Calculated properties

| crystal | space group | theory | remark | result |
|---|---|---|---|---|
| HgKS | C2/m, no. 12 | PET-OMAD-S (machine-learned potential) | - | shear modulus (Hill average) 10.08 GPa; Young's modulus (Hill average) 27.13 GPa; Poisson's ratio (Hill average) 0.346; longitudinal speed of sound in a polycrystal 2.790 km/s; transverse speed of sound in a polycrystal 1.355 km/s; elastic Debye temperature 150.4 K |
| Bi<sub>2</sub>In<sub>2</sub>Ca | P6<sub>3</sub>/mmc, no. 194 | PBEsol | - | shear modulus (Hill average) 17.29 GPa; Young's modulus (Hill average) 44.67 GPa; elastic constant C11 61.27 GPa; elastic constant C12 24.49 GPa; elastic constant C13 24.12 GPa; elastic constant C33 54.58 GPa |
| CaC<sub>6</sub> | P6<sub>3</sub>/mmc, no. 194 | PET-OMat-S (machine-learned potential) | - | shear modulus (Hill average) 97.16 GPa; Young's modulus (Hill average) 238.8 GPa; elastic constant C11 678.6 GPa; elastic constant C12 122.0 GPa; elastic constant C13 44.12 GPa; elastic constant C33 91.69 GPa |
| Ba4SO3 | P-43m | PBEsol | - | shear modulus (Hill average) 5.44 GPa; Young's modulus (Hill average) 15.71 GPa; highest zone-centre vibration of the computed cell 350.9 cm⁻¹; energy of mixing from BaO and BaS in the F-43m structure 44.58 meV/atom; Poisson's ratio (Hill average) 0.444; longitudinal speed of sound in a polycrystal 3.453 km/s |
| ordered Cd<sub>0.75</sub>Zn<sub>0.25</sub>S<sub>0.75</sub>Te<sub>0.25</sub> | Pm, no. 6 | PET-MAD-S 1.6 (machine-learned potential) | - | shear modulus (Hill average) 16.43 GPa; Young's modulus (Hill average) 44.91 GPa; Poisson's ratio (Hill average) 0.367; longitudinal speed of sound in a polycrystal 3.954 km/s; transverse speed of sound in a polycrystal 1.814 km/s; elastic Debye temperature 205.3 K |
| ordered Li<sub>3</sub>As<sub>0.5</sub>Sb<sub>0.5</sub> | P-6m2, no. 187 | SevenNet-0 (machine-learned potential) | - | shear modulus (Hill average) 15.55 GPa; Young's modulus (Hill average) 39.94 GPa; elastic constant C11 53.93 GPa; elastic constant C12 26.41 GPa; elastic constant C13 10.99 GPa; elastic constant C33 72.55 GPa |
| FrRbK2Cl4 | P2/m | r2SCAN | - | shear modulus (Hill average) 8.24 GPa; Young's modulus (Hill average) 21.27 GPa; Poisson's ratio (Hill average) 0.290; longitudinal speed of sound in a polycrystal 3.016 km/s; transverse speed of sound in a polycrystal 1.640 km/s; elastic Debye temperature 165.3 K |
| CuHfSc | I4mm, no. 107 | PET-MAD-S 1.6 (machine-learned potential) | - | shear modulus (Hill average) 39.82 GPa; Young's modulus (Hill average) 103.1 GPa; elastic constant C11 127.0 GPa; elastic constant C12 47.87 GPa; elastic constant C13 70.43 GPa; elastic constant C33 127.5 GPa |
| Ga<sub>4</sub>Zn<sub>2</sub>Rh<sub>8</sub>MgLi | I4/mmm, no. 139 | PET-OMAD-S (machine-learned potential) | - | shear modulus (Hill average) 85.18 GPa; Young's modulus (Hill average) 219.6 GPa; highest zone-centre vibration of the computed cell 432.2 cm⁻¹; energy of mixing from MgRh4ZnGa2 and LiRh4ZnGa2 in the P4/mmm structure -1.601 meV/atom; Poisson's ratio (Hill average) 0.289; longitudinal speed of sound in a polycrystal 5.375 km/s |
| GaAl<sub>3</sub>Mn<sub>3</sub>YO<sub>12</sub> | R-3, no. 148 | HSE06 | not the ground state | shear modulus (Hill average) 138.4 GPa; Young's modulus (Hill average) 345.9 GPa; largest spin moment on one atom 3.519 μB; energy of mixing from YMn3Al4O12 and YMn3Ga4O12 in the Im-3 structure 3.146 meV/atom; Poisson's ratio (Hill average) 0.249; longitudinal speed of sound in a polycrystal 8.848 km/s |
| NiPdCo<sub>3</sub> | R3m, no. 160 | EAM (force field) | - | shear modulus (Hill average) 58.36 GPa; Young's modulus (Hill average) 157.1 GPa; elastic constant C11 268.4 GPa; elastic constant C12 129.7 GPa; elastic constant C13 110.4 GPa; elastic constant C33 289.6 GPa |
| PtFeSc<sub>2</sub> | P4/mmm, no. 123 | PET-OMat-S (machine-learned potential) | - | shear modulus (Hill average) 48.90 GPa; Young's modulus (Hill average) 129.7 GPa; elastic constant C11 178.2 GPa; elastic constant C12 91.62 GPa; elastic constant C13 96.62 GPa; elastic constant C33 194.5 GPa |
| AuWTa<sub>2</sub> | Ama2, no. 40 | PET-OMAD-S (machine-learned potential) | - | shear modulus (Hill average) 58.59 GPa; Young's modulus (Hill average) 161.4 GPa; highest zone-centre vibration of the computed cell 238.8 cm⁻¹; energy of mixing from W3Au and Ta3Au in the Pm-3n structure -5.910 meV/atom; Poisson's ratio (Hill average) 0.377; longitudinal speed of sound in a polycrystal 4.025 km/s |
| Zr<sub>3</sub>HfN | Pm-3m, no. 221 | MACE-MPA-0 (machine-learned potential) | - | shear modulus (Hill average) 60.32 GPa; Young's modulus (Hill average) 157.3 GPa; elastic constant C11 191.8 GPa; elastic constant C12 104.4 GPa; elastic constant C44 74.84 GPa; Poisson's ratio (Hill average) 0.304 |
| ordered Mg<sub>0.5</sub>Zn<sub>0.5</sub>Te | Pmn2<sub>1</sub>, no. 31 | r2SCAN | - | shear modulus (Hill average) 18.32 GPa; Young's modulus (Hill average) 48.12 GPa; Poisson's ratio (Hill average) 0.314; longitudinal speed of sound in a polycrystal 3.819 km/s; transverse speed of sound in a polycrystal 1.990 km/s; elastic Debye temperature 211.1 K |
| Al<sub>8</sub>N<sub>2</sub>P<sub>4</sub>SbAs | Amm2, no. 38 | PET-OMAD-S (machine-learned potential) | - | shear modulus (Hill average) 45.49 GPa; Young's modulus (Hill average) 116.3 GPa; highest zone-centre vibration of the computed cell 622.5 cm⁻¹; energy of mixing from Al4NP2As and Al4NP2Sb in the Pmm2 structure 5.849 meV/atom; Poisson's ratio (Hill average) 0.278; longitudinal speed of sound in a polycrystal 6.805 km/s |
| Co<sub>3</sub>Rh<sub>3</sub>Ir<sub>3</sub>VTa<sub>2</sub> | P-1, no. 2 | SevenNet-l3i5 (machine-learned potential) | - | shear modulus (Hill average) 90.32 GPa; Young's modulus (Hill average) 243.0 GPa; highest zone-centre vibration of the computed cell 234.5 cm⁻¹; energy of mixing from VIrRhCo and TaIrRhCo in the Pmmm structure 0.923 meV/atom; Poisson's ratio (Hill average) 0.345; longitudinal speed of sound in a polycrystal 5.098 km/s |
| ordered Ba<sub>0.5</sub>Sr<sub>0.5</sub>Se<sub>0.5</sub>Te<sub>0.5</sub> | R3m, no. 160 | PET-OMAD-S (machine-learned potential) | - | shear modulus (Hill average) 21.99 GPa; Young's modulus (Hill average) 54.83 GPa; elastic constant C11 61.77 GPa; elastic constant C12 19.76 GPa; elastic constant C13 25.68 GPa; elastic constant C33 59.23 GPa |
| ordered In<sub>0.25</sub>Ga<sub>0.75</sub>As<sub>0.5</sub>Sb<sub>0.5</sub> | Cm, no. 8 | PBEsol | - | shear modulus (Hill average) 30.78 GPa; Young's modulus (Hill average) 77.99 GPa; Poisson's ratio (Hill average) 0.267; Vickers hardness (empirical estimate) 4.648 GPa |
| CsI2 | C2/m | PET-OMAD-S (machine-learned potential) | - | shear modulus (Hill average) 2.90 GPa; Young's modulus (Hill average) 7.72 GPa; Poisson's ratio (Hill average) 0.329; longitudinal speed of sound in a polycrystal 1.696 km/s; transverse speed of sound in a polycrystal 0.857 km/s; elastic Debye temperature 75.60 K |
| Ag2Cu7 | I4/mmm | MACE-MPA-0 (machine-learned potential) | - | shear modulus (Hill average) 35.32 GPa; Young's modulus (Hill average) 96.13 GPa; elastic constant C11 169.1 GPa; elastic constant C12 69.65 GPa; elastic constant C13 108.5 GPa; elastic constant C33 124.6 GPa |
| PdTa<sub>2</sub> | P4/nmm, no. 129 | PET-MAD-S 1.6 (machine-learned potential) | - | shear modulus (Hill average) 50.22 GPa; Young's modulus (Hill average) 136.8 GPa; elastic constant C11 196.5 GPa; elastic constant C12 171.0 GPa; elastic constant C13 134.1 GPa; elastic constant C33 218.8 GPa |
| CaMgN12 | F222 | PBEsol | - | shear modulus (Hill average) 18.10 GPa; Young's modulus (Hill average) 49.10 GPa; highest zone-centre vibration of the computed cell 2253 cm⁻¹; Poisson's ratio (Hill average) 0.356; longitudinal speed of sound in a polycrystal 5.925 km/s; transverse speed of sound in a polycrystal 2.799 km/s |
| Sn<sub>6</sub>AuPt<sub>2</sub> | P-31m, no. 162 | SevenNet-l3i5 (machine-learned potential) | - | shear modulus (Hill average) 8.89 GPa; Young's modulus (Hill average) 25.65 GPa; elastic constant C11 81.98 GPa; elastic constant C12 68.35 GPa; elastic constant C13 72.40 GPa; elastic constant C33 92.27 GPa |